Formula & Case & Theory & Remark & Maximum cross-section σ$_{max}$ of the 1st of 4 O K-edge absorption peaks [Mb] & X-ray absorption cross-section σ at the 2nd of 4 O K-edge peaks [Mb] & Oxygen K-edge X-ray absorption cross section at peak 3 of 4 [Mb] & Maximum cross-section of the 4th of 4 peaks in the O K-edge absorption spectrum [Mb] \\
\hline
amorphous In-Ga-Zn oxide (In:Ga:Zn = 3:1:2) & O atom (of a hydroxyl; neighbours Zn at 1.99 Å (which has 5 O), In at 2.21 Å (6 O), In at 2.45 Å (6 O); H at 0.967 Å; 0.97 Å from the defect) at interstitial H (charge +1; as a hydroxyl; nearest metals Zn at 2.5 Å, Ga at 2.5 Å, In at 2.6 Å, In at 2.8 Å and In at 2.9 Å), 1 eV broadening, energy scale calibrated to ZnO's measured peak & r2SCAN with half a core hole & not checked against measurements; a learned potential made the glass & 1.31 & 1.15 & 0.55 & 0.55 \\